Simulation summary

PET-OMAD-S (machine-learned potential) run on PbGeSi4N8 in R3m finished: formation energy = -0.4 eV per atom
SevenNet-l3i5 (machine-learned potential) run on Pd2GeSi in C222 (remark: doubtful: it relaxed to a cell whose proportions differ from the given one's by over 8%) finished: formation energy = -0.3 eV per atom
RPBE run on Sn3GePb2 in Imm2 finished: formation energy = 0.1 eV per atom
PBE+D3 run on PbSi9 in C2 (remark: doubtful: it includes the strain energy of another functional's geometry) finished: formation energy = 0.4 eV per atom
PBEsol run on W2MoSi6 in C2/m finished: formation energy = -0.4 eV per atom
RPBE+D3 run on AlIn5As6 in P3m1 (remark: doubtful: it includes the strain energy of another functional's geometry) finished: formation energy = -0.3 eV per atom
optB88-vdW run on In6PAs2Sb3 in Cm (remark: doubtful: it includes the strain energy of another functional's geometry) finished: formation energy = 0.0 eV per atom
PBE run on SnGe3Se4 in Cmmm finished: formation energy = -0.3 eV per atom
r2SCAN run on Zn3Cd2Mg3S8 in Cmm2 finished: formation energy = -1.2 eV per atom
MACE-MPA-0 (machine-learned potential) run on PbRuO3 in Pm-3m finished: formation energy = -1.0 eV per atom
PBEsol run on IrAs in P63/mmc finished: formation energy = -0.1 eV per atom
PBE run on Cs2Mg2SbBi in P4mm finished: formation energy = -0.5 eV per atom
PBE+U run on KMn2F7 in Cmmm finished: formation energy = -2.8 eV per atom
PBE run on ZnCdSn2O4 in Cm finished: formation energy = -1.1 eV per atom
SCAN run on TiZrCaSrO6 in F-43m (remark: doubtful: it includes the strain energy of another functional's geometry) finished: formation energy = -3.5 eV per atom
PBEsol run on In4P3As in Cm finished: formation energy = -0.2 eV per atom
PBEsol run on Ni3Co in R-3m finished: formation energy = 0.0 eV per atom
PBEsol run on MoLi5NAs2 in P4/mmm finished: formation energy = -0.5 eV per atom
PET-OMat-S (machine-learned potential) run on V2Ta2GeSi7 in Imm2 finished: formation energy = -0.3 eV per atom
RPBE run on Cu3Cd in Pmmm (remark: doubtful: it includes the strain energy of another functional's geometry) finished: formation energy = 0.1 eV per atom
LDA run on Sn6CuNi5 in P-3m1 finished: formation energy = -0.3 eV per atom
PET-OMAD-S (machine-learned potential) run on Al3PAs2 in Cc finished: formation energy = -0.5 eV per atom
LAK run on TaWS3Se in Pm (remark: doubtful: it includes the strain energy of another functional's geometry) finished: formation energy = -0.9 eV per atom
PBE run on SnSiO4 in Pmn21 finished: formation energy = -2.0 eV per atom